crystal  method  remark  result
amorphous Al2O3–crystalline Ag interface, with 2 O/nm² at the interface  r2SCAN  a learned potential made the glass  Φ_m,vac (separated metal slab) 5.504 eV; work per unit area to separate the interface without relaxation 1.718 J/m²
amorphous ZrO2–crystalline Hf3NbN4 interface, with 2 O/nm² at the interface  r2SCAN  a learned potential made the glass  Φ_m,vac (separated metal slab) 4.807 eV; work per unit area to separate the interface without relaxation 4.541 J/m²
amorphous ZrO2–crystalline AuTa interface, with 7 O/nm² at the interface  r2SCAN  a learned potential made the glass  Φ_m,vac (separated metal slab) 5.423 eV; work per unit area to separate the interface without relaxation 3.526 J/m²
amorphous HfO2–Co3V interface  r2SCAN  a learned potential made the glass  Φ_m,vac (separated metal slab) 4.211 eV; work per unit area to separate the interface without relaxation 2.458 J/m²
amorphous HfO2–largely disordered TlZr interface, with 7 O/nm² at the interface  r2SCAN  a learned potential made the glass  Φ_m,vac (separated metal slab) 4.213 eV
amorphous Al2O3–Pb3Ir interface  r2SCAN  a learned potential made the glass  Φ_m,vac (separated metal slab) 3.863 eV; work per unit area to separate the interface without relaxation 0.223 J/m²
amorphous HfO2–crystalline Ag3Au interface  r2SCAN  a learned potential made the glass  Φ_m,vac (separated metal slab) 4.641 eV; work per unit area to separate the interface without relaxation 0.521 J/m²
amorphous HfO2–Ti3W interface  r2SCAN  a learned potential made the glass  Φ_m,vac (separated metal slab) 3.607 eV; work per unit area to separate the interface without relaxation 3.875 J/m²
amorphous ZrO2–crystalline V3TaN4 interface  r2SCAN  a learned potential made the glass  Φ_m,vac (separated metal slab) 3.105 eV; work per unit area to separate the interface without relaxation 2.161 J/m²
amorphous HfO2–crystalline HfNbN2 interface, with 4.5 O/nm² at the interface  r2SCAN  a learned potential made the glass  Φ_m,vac (separated metal slab) 5.670 eV
amorphous Al2O3–crystalline W3ZrN4 interface  r2SCAN  a learned potential made the glass  Φ_m,vac (separated metal slab) 4.478 eV; work per unit area to separate the interface without relaxation 1.311 J/m²
amorphous ZrO2–crystalline Hf3TiC4 interface, with 7 O/nm² at the interface  r2SCAN  a learned potential made the glass  Φ_m,vac (separated metal slab) 5.488 eV
amorphous HfO2–Nb3Zr interface  r2SCAN  a learned potential made the glass  Φ_m,vac (separated metal slab) 3.652 eV; work per unit area to separate the interface without relaxation 3.147 J/m²
amorphous HfO2–crystalline Nb3MoN4 interface, with 2 O/nm² at the interface  r2SCAN  a learned potential made the glass  Φ_m,vac (separated metal slab) 4.973 eV; work per unit area to separate the interface without relaxation 3.741 J/m²
crystalline MoRu on amorphous ZrO2  r2SCAN  a learned potential made the glass  Φ_m,vac (separated metal slab) 4.555 eV; work per unit area to separate the interface without relaxation 2.719 J/m²
amorphous ZrO2–crystalline MoNi interface, with 2 O/nm² at the interface  r2SCAN  a learned potential made the glass  Φ_m,vac (separated metal slab) 4.767 eV; work per unit area to separate the interface without relaxation 3.075 J/m²